Simulation summary

* reorganized amorphous SiO2 surface with free OH sites after HF adsorption to a coverage of 4.1 nm⁻², removal of one surface atom as H2O(g), 1.45 nm² slab cell: HSE06//r²SCAN+rVV10 (remark: not checked against measurements; a rebuilt layer, which a real surface needn't reach; an upper bound; one patch of a glass that a learned potential made) ΔE_removal at the most favorable site found, with any ligands drawn from the surface 0.64 eV
* InGaZnO4 (P2/m), Al on Ga's site next to N on O's site, Ga and Zn ordered in rows, charge +2, C1 but nearly Cs symmetry, local vibrational mode: the 2nd highest of 4 found about its light atoms: HSE06 at r²SCAN's lattice (remark: its lab check passed, but had no case like this; the defect has a further local mode, which wasn't calculated) ν_harm 793 cm-1
* non-crystalline In–Ga–Zn oxide with [In]:[Ga]:[Zn] = 1:3:6, In atom (neighbours O at 2.08, 2.15, 2.17, 2.17 and 2.25 Å; nearest metal Zn at 3.04 Å; 5.01 Å from the defect) at an O vacancy (charge +1; the missing O was bonded to 1 In and 2 Zn; nearest metals In at 2.0 Å, Zn at 2.5 Å, Zn at 2.9 Å, Zn at 2.9 Å and Zn at 3.0 Å): LAK on r²SCAN geometries (remark: not checked against measurements; a learned potential made the glass; it may ionize in a larger cell; the isotropic part lacks core polarization; this form is never the stable one in HSE06) Fermi contact term for ¹¹⁵In 227 MHz, ¹¹⁵In A-tensor principal value (smallest by absolute value) 220 MHz, A_mid(¹¹⁵In) (hyperfine principal value of intermediate magnitude) 220 MHz, largest-magnitude eigenvalue of the In-115 hyperfine matrix 241 MHz
* gas-phase reaction SiMe3(NiPr2) → SiMe3 + NiPr2: PBE0-D3(BJ) Si-L bond length in the reactant (L = leaving ligand, bound through N) 1.735 Å, total Wiberg-Mayer bond order to the leaving ligand 0.86, relaxed force constant of the cleaved bond, before cleavage 390 N/m, Bader charge of the leaving ligand in the reactant -0.78 e, electronic dissociation energy to unrelaxed fragments 397 kJ mol⁻¹
* reaction Ti(N(CH3)2)4* → Ti(CH3NCH2)(N(CH3)2)3* + H* on Si-terminated C49-TiSi2(021) (axes a < c < b): rev-vdW-DF2 dTS(C-H), breaking bond 1.75 Å, magnitude of the imaginary frequency at the transition state in the rigid-slab approximation 856 cm-1, net charge on the adsorbate at the saddle point (Bader partitioning) -1.04 e, ΔZPE‡ (forward) -0.19 eV
* Cl substitution for Si at the (112)[1-10] symmetric tilt GB in C11b-type WSi2, one solute per 0.82 nm² of GB, occupying the Si site that is most compressed: r2SCAN (remark: not checked against measurements) ΔE_seg from a substitutional site in bulk WSi2 (negative = attractive) 0.17 eV
* silicon, interstitial F atom, using elemental reference phases for the atomic chemical potentials: r²SCAN with HSE06 band edges (remark: a lower state may be missing; not checked against measurements) formation energy for EF in the middle of the band gap -1.82 eV, equilibrium charge state for a mid-gap Fermi level 1 e
* one H trapped in an O vacancy in amorphous In2O3, charge +1, H coordinated to In at 1.80 Å, nearest-neighbour O of H at 2.62 Å: r2SCAN (remark: a learned potential made the glass; this method's wavenumbers just missed their lab check) highest harmonic wavenumber of H 1524 cm-1, Bader atomic charge of H -0.45 e
* O_ad on free-standing puckered single-layer SnS: rev-vdW-DF2 (remark: not checked against measurements) binding energy of the free neutral atom to the sheet (positive if bound) 3.98 eV
* gaseous MoCp(NO)⁻, quartet, anion of: (cyclopentadienyl)(nitrosyl)molybdenum: B2GP-PLYP-D3(BJ)//ωB97X-D3(BJ) (remark: the doublet is spin-contaminated, so the true gap may differ much; spin-contaminated) ΔE_elec (doublet − quartet) 0.35 eV
* amorphous Ga-Zn oxide (Ga:Zn = 1:2), Zn atom (bonded to 3 O; to 4 O without the defect; 1.63 Å from the defect) at an O vacancy holding one H (charge -1; as H on metal; the missing O was bonded to 4 Zn; nearest metals Zn at 1.6 Å, Zn at 1.8 Å, Zn at 1.9 Å, Zn at 2.1 Å and Zn at 2.9 Å): HSE06 on r²SCAN geometries (remark: such values missed their lab check; a learned potential made the glass; it may ionize in a larger cell; metals trap two of the electrons, and in HSE06 such forms are almost never as stable as charge +1) electric quadrupole interaction constant C_Q(⁶⁷Zn) -14.3 MHz
* gaseous WCl5⁻, anion of: tungsten pentachloride: ωB97M-V//ωB97X-D3(BJ) multiplicity of the electronic ground state 3
* polar orthorhombic (Pca21) HfO2 with Al on 3.12% of the cation sites and F on 1.56% of the anion sites, stress-free, one quasi-random Hf31AlO63F cell, single domain, axis 1 the long one and 3 along the polarization as counted from fluorite: HSE06 (remark: not checked against measurements) C44 95 GPa, C55 83 GPa, C66 126 GPa
* gaseous Si(SiH3)Cl3, name: trichloro(silyl)silane: ωB97M-V without VV10//ωB97X-D3(BJ) (remark: not checked against measurements) isotropic static electronic polarizability 14.3 Å^3
* H_i close to the Ge(001)–GeO2 boundary, d = 4.2 Å into Ge from interface 1, 2-fold Ge coordination for q = +1, 1-fold for q = -1: TASK (remark: one site in one model; its rebonding leaves an atom further out short of a bond; the same calculation in HSE06 missed its lab check) defect level (+1/-1) above EV of germanium 0.28 eV
* Ru (Fm-3m), Zr on Ru's site at the intrinsic stacking fault on (111), relative to its site in the bulk: PBEsol on rescaled r²SCAN geometries (VASP) (remark: not checked against measurements) site energy ΔE in a hexagonal (ABA) stacking environment, 1.1 Å from the central plane of the planar defect 0.455 eV, E_site at d = 3.2 Å from the fault center (cubic layer) 0.078 eV, E_site at d = 5.4 Å from the fault center (cubic layer) -0.089 eV